First-principles data

Calculations on Se11F72Te [P-3] with HSE06 yield a calculated band gap E_g of 6.5 eV.